Simulation summary

With r2SCAN meta-GGA, we obtain for BSiPN4 in R3 (+4.5% biaxial strain in the (10-10) plane) an elastic strain energy of 67.94 meV atom⁻¹ and an average in-plane stress (σxx + σyy)/2 (tensile > 0) of 19.50 GPa.

Calculations on rhombohedral ZnGa4As4S in R3m with PET-OMat-S (machine-learned potential) yield a B0 of 60 GPa.